Calculated properties

Zn<sub>8</sub>N<sub>3</sub>H<sub>8</sub>O<sub>2</sub>F<sub>11</sub>(201) surface (P1, triclinic) / r²SCAN / E<sub>surf</sub>: 0.3 J/m²
Hf<sub>4</sub>C<sub>3</sub>As (P6<sub>3</sub>/mmc, hexagonal) / r²SCAN / calculated band gap: 0.0 eV
Sn<sub>3</sub>Be<sub>2</sub>Se<sub>3</sub>S<sub>3</sub>Cl<sub>4</sub> (P2/m, monoclinic) / r²SCAN / net magnetic moment μ: 0.0 μB per atom
Sc2Cu2Ag (I4/mmm), (105) surface / r²SCAN / E<sub>surf</sub>: 1.4 J/m²
AgBiCu23As7S32 (P-42m) / r²SCANh / calculated band gap: 0.3 eV
CaFe4Ga2 (P42/mnm) / r²SCAN / enthalpy of formation: -0.1 eV/atom
Sr5CuIn2 (Ima2), (100) surface / r²SCAN (remark: on (100), with the saddle 0.04 eV below the gas) / E<sub>a</sub>(NH<sub>3</sub>(g) dissociative adsorption, r2SCAN): 0.00 eV
Th<sub>2</sub>CuYO<sub>5</sub>S (P4/nmm, tetragonal) / HSE / calculated minimum direct band gap: 2.71 eV / bandgap calculated with spin–orbit coupling (SOC): 2.70 eV
AlOsLu (Pnma, orthorhombic) / r²SCAN / enthalpy of formation: -0.5 eV/atom
B<sub>7</sub>AsP<sub>6</sub> (P3m1, trigonal) / r²SCAN / shear modulus: 168 GPa / Young's modulus E: 377 GPa
TaO<sub>5</sub>As (Pca2<sub>1</sub>, orthorhombic) / r²SCAN / calculated band gap: 4.3 eV
CuLa<sub>4</sub>Sb<sub>4</sub> (P-43m, cubic), compare: mixture / LDA against the same mixture relaxed again / formation energy with respect to competing phases (LDA): 14 meV atom⁻¹